According to GGA-PBE, the (001) surface of BaAl2Ge2 (space group I4/mmm) has an E_vac − EF of 1.85 eV.
At the r²SCAN level, Tb2RuGe2 (space group C2/m) shows an enthalpy of formation of -0.89 eV atom⁻¹.
According to VASP (PBEsol with hybrid band edges), WS2 (dopant: Sb, doping density: 10^15.7/cm³, growth: 775 °C at anion share 0.6) has a log₁₀ of the hole density in cm⁻³ of 14.42 and a chemical potential excess over saturation of 0.474 eV.
According to LDA against the same mixture, hexagonal Ni2In (space group P6_3/mmc) (compare: mixture) has a LDA energy relative to the mixture of competing phases of 96 meV per atom.
At the VASP (PBEsol with hybrid band edges) level, cubic (3C) SiC with aluminum doping of 10^16.5 cm⁻³, grown at 1200 °C, an anion share of 0.6 and a hydrogen pressure of 10^−1 bar (remark: hydrogen from H2 or its compound with the anion, whichever gives it the lower chemical potential) shows a log₁₀ of the hole density in cm⁻³ of 16.49, an acceptor level EA of 0.0839 eV, a log10 of the compensating charge concentration in cm⁻³ of 13.16 and a chemical potential excess over saturation of -0.773 eV.
According to our DFT code (r2SCAN), Ga2O3, doped with 10^18 cm⁻³ Mg, grown at 1000 °C with anion share 1 and 10^0 bar of hydrogen (remark: hydrogen from H2 or its compound with the anion, whichever gives it the lower chemical potential) has a Fermi level EF at T = 300 K of 0.276 eV and an acceptor level EA of 0.385 eV.
According to r²SCAN, scheelite-type ZrGeO4 has a donor level depth EC − ED (hydrogenic model) of 118.97 meV, an orbit radius of a donor electron in the hydrogenic model of 3.6 Å and an ε_static (point-charge screening) of 17.1.
At the r2SCAN+rVV10 level, CsCd (space group R-3m) shows an E_hull (compound itself excluded from the hull) of 28 meV per atom and a DOS at EF of 0.73 per eV per atom.